| Crystal | Method | Remark | Result |
|---|---|---|---|
| the gas-phase reaction cyclo[C(CH(CH3)2)CH2CH2C(CH3)CHCH] → cyclo[C(C(CH3)2)CH2CHC(CH3)CHCH] + H2 | optB88-vdW//PBE0-D3(BJ) | the same calculation in ωB97M-V missed its lab check on main-group barriers | activation enthalpy ΔH‡ at 298 K, one step 389.2 kJ/mol |
| homogeneous gas reaction WO₂Cl₂ + CH₃OH → WO(CH₃O)(OH)Cl₂ (addition route) | PBE0-D3(BJ)//ωB97X-D3(BJ) | not checked against measurements | activation enthalpy at 298 K relative to the separated reactants on the singlet surface 29.9 kJ/mol |
| gas-phase reaction Sn(NMe2)4 + H2O → Sn(NMe2)3(OH) + HNMe2 | CCSD(T)//PBE0-D3(BJ) | not checked against measurements; the reactants first form a complex; the barrier from the reactants' complex may be much higher | enthalpy of activation, ΔH‡, at T = 298 K for a single step, with separated reactants as the zero of enthalpy 0.7 kJ/mol |
| gas-phase reaction IrO2 → Ir + O2 | PBE0-D3(BJ) | the same calculation in ωB97M-V missed its lab check on main-group barriers | activation enthalpy ΔH‡ at 298 K, one step 438.5 kJ/mol; ΔS‡ at 298 K and 1 bar for one step 6 J/(mol K) |
| gas-phase reaction VO(OtBu)3 → VO(OH)(OtBu)2 + Me2C=CH2 | CCSD(T)//PBE0-D3(BJ) | not checked against measurements | ΔH‡_298K for a single step 228.9 kJ/mol |
| the gas-phase reaction CH3C(CH2)OH → CH2CCH2 + H2O | optB88-vdW//PBE0-D3(BJ) | the same calculation in ωB97M-V missed its lab check on main-group barriers | activation enthalpy ΔH‡ at 298 K, one step 302.2 kJ/mol |
| gas-phase reaction Hf(OMe)3(OEt) → HfH(OMe)3 + MeCHO | ωB97M-V | not checked against measurements; the saddle lies below the separated products | ΔH‡_298K for a single step 196.4 kJ/mol; single-step barrier height in Gibbs free energy at 298 K and 1 bar 200 kJ/mol; single-step barrier height in Gibbs free energy at 500 K and 1 bar 199 kJ/mol; single-step barrier height in Gibbs free energy at 700 K and 1 bar 197 kJ/mol; Δ‡S (one step, 298 K, 1 bar) -12 J/(mol K) |
| gas-phase reaction Al(C2H5)2(CH3) → AlH(C2H5)(CH3) + C2H4 | PBE0-D3(BJ) | the same calculation in ωB97M-V missed its lab check on main-group barriers; the saddle lies below the separated products | activation enthalpy ΔH‡ at 298 K, one step 120.2 kJ/mol; ΔS‡ at 298 K and 1 bar for one step -22 J/(mol K) |